First-principles data

- LaScNb2O8 in C2, on the lattice of LaYNb2O8: DFT (LDA) average nearest-neighbor distance 1.959 angstrom, average distance from the Sc site to its 8 nearest neighbors 2.308 angstrom
- ScAl<sub>2</sub> in Fd-3m, #227, keeping the ScCo<sub>2</sub> lattice: DFT-PBEsol average nearest-neighbor distance 2.533 angstrom, average distance from the Al site to its 6 nearest neighbors 2.395 angstrom